First-principles data

TaKP2 [#122] by vdW-DF2 → wavenumber of the lowest-lying optical phonon at the Brillouin zone centre (negative if imaginary) 47.63 1/cm
In2BP2Sb [#156] by vdW-DF-cx → cell volume per atom 23.8 Å3/atom
Al2LaBaO6 [#225] by PBEsol → cell volume per atom 11.2 Å3/atom
Zr4GaSnC2 [P-6m2] by HSE06 → cell volume per atom 17.4 Å3/atom